Calculated properties

- free-standing (110) slab of polar orthorhombic (Pca21) HfO2 with 8 cation layers, polar axis c, with 1 NH3 taken up on each face per 36 Å² cell: r2SCAN+rVV10 (remark: the same calculation in HSE06 missed its lab check; sensitive to the arrangement of H; the k-mesh can miss a band edge) ionisation energy I from bulk E_v (mean of top and bottom faces) 6.33 eV
- a free-standing (111) film of 5 cation layers cut from monoclinic (P21/c) Hf0.5Zr0.5O2, Hf and Zr in alternate planes, 2×1 cell, bare: r2SCAN+rVV10 (remark: the same calculation in HSE06 missed its lab check; the k-mesh can miss a band edge) ionisation energy I from bulk E_v (mean of top and bottom faces) 7.28 eV
- free-standing (011) slab of polar orthorhombic (Pca21) ZrO2 with 8 cation layers, polar axis c, at -3% biaxial strain, bare, faces named by its polarization as cut: HSE06 on r2SCAN+rVV10 geometries (remark: not checked against measurements; the film left that phase as it relaxed, and what it became depends on the search; the k-mesh can miss a band edge) IE (positive polar face) 6.65 eV, ionisation energy I of the surface with negative bound charge 6.63 eV, electron affinity E_vac − E_C on the side with positive bound polarization charge 1.68 eV, electron affinity E_vac − E_C on the side with negative bound polarization charge 1.66 eV, computed band gap (counting any surface states) 4.97 eV